compound, space group, theory, formation energy per atom [eV/atom]
orthorhombic intermetallic SrCaRh₄Sn₄, Cmmm, optPBE-vdW, -0.6
cubic intermetallic HfNi₅, F-43m, rMS-RPBEl, -0.3
hexagonal ordered Sc₂In₀.₅Al₀.₅, P-6m2, MACE-MPA-0 (machine-learned potential), -0.4
trigonal sodium indium titanium fluoride (NaInTiF₆), P312, PET-MAD-S 1.6 (machine-learned potential), -3.2